Calculations on AuMoZr2 (P4/mmm) (shear strain of +2.25% between the [100] and [001] directions) with PET-MAD-S 1.6 (machine-learned potential) yield an energy relative to the unstrained structure of 1.596 meV/atom and a shear stress component of 1.128 GPa.
Calculations on Cd5OSe4 (I-4m2) with r2SCAN+D3(BJ) yield a computed Eg^dir of 0.854 eV.
With r2SCAN-L, we obtain for Ca2GaO6Pt (R-3) a density of states within about 0.2 eV of the Fermi energy of 0.538 states/eV per atom.
Calculations on Au2Pd3Zr (Cmmm) ((001) in-plane biaxial strain of +2%) with r2SCAN yield an a-axis length of 4.167 Å, a b-axis lattice constant of 12.63 Å, a unit-cell parameter c of 3.833 Å, a theoretical density of 13.24 g/cc, an average nearest-neighbor distance ⟨dNN⟩ of 2.814 Å and a shortest Pd nearest-neighbour distance of 2.807 Å.
With mBEEF, we obtain for RhRuSi2Sr2 (P-4m2) a density of states within about 0.2 eV of the Fermi energy of 0.544 states/eV per atom.
With HISS, we obtain for In2SnS5 (P1) a me* of 0.31 mₑ.
Calculations on C4SiTaTi2 (P3m1) with r2SCAN yield a volume of 12.6 Å³ per atom.
With HSE06, we obtain for Mg2O7SrZr2 (Imm2) a computed VBM–CBM gap of 4.80 eV.
Calculations on Ag2CoInPd (P3m1) ((0001) in-plane biaxial strain of +1.6%) with r2SCAN yield a perpendicular strain ε⊥ along the (0001) normal of -1.387 %.
With PBEsol, we obtain for Ba2OTe (P4/nmm) (shear strain of +3% between the [001] and [100] directions) a lowest q = 0 optical phonon frequency ν_opt (minus sign if imaginary) of 34.63 cm^-1, an average high-frequency dielectric constant of 5.534 and a polarization-averaged long-wavelength refractive index of 2.353.
With PBEsol, we obtain for thortveitite-type Cr2O7P2 (remark: not the ground state; doubtful: two programs disagree under PBEsol) a largest local magnetic moment (spin contribution) of 3.192 μ_B.
Calculations on As3LiO8 (C2/m) with SevenNet-0 (machine-learned potential) yield a compression modulus of 44 GPa.